Simulation summary

monoanion [Au(SO4)(H2O)]⁻ in water solution, linear, singlet, ligand bound by 1 sulfuryl O; ligand, in any protonation state: sulfate
functional: B3LYP-D4/C-PCM with 12 explicit outer waters
mean bond length from Au to the ligand's sulfuryl O: 2.053 Å
mean bond length from Au to water: 2.057 Å
number of hydrogen bonds donated to the outer waters: 2
number of hydrogen bonds accepted from the outer waters: 9